{"formula": "In2GeSnO7", "sg": "Cm", "xc": "MACE-MPA-0 (machine-learned potential)", "remark": "without LO-TO splitting", "highest phonon wavenumber at q = 0 (without LO–TO splitting) [cm⁻¹]": 844}
{"formula": "trigonal ordered Mg0.5Cd0.5Te", "sg": "P3m1", "xc": "DFT-r2SCAN", "remark": "without LO-TO splitting", "highest phonon wavenumber at q = 0 (without LO–TO splitting) [cm⁻¹]": 246}